Simulation summary

α-cristobalite SiO2(101) surface with 4.9 OCH3 groups per nm², Si atom (in Cl3Si; bonded to 3 Cl, and to O of the surface) of reacted SiCl4 (split into Cl3Si (on O) and CH3Cl (with CH3 from the slab, with no bond to the surface)), coverage 0.61 per nm² by PBEsol ΔSCF on r2SCAN+rVV10 geometries (remark: not checked against measurements; other products may be lower) -> ΔE_B(Si 2p3/2) relative to Si bound to 4 Cl in SiCl4(g) -1.62 eV
the product complex of the gas-phase protolysis Rh(hfac)(CO)2 + HI → RhI(CO)2 + Hhfac, singlet; Hhfac: hexafluoroacetylacetone (enol), hfac: hexafluoroacetylacetonate by ωB97X-D3(BJ) -> r_H–O (bond formed during the reaction) 0.99 Å, Mayer bond order of the new H–O bond made by the reaction 0.88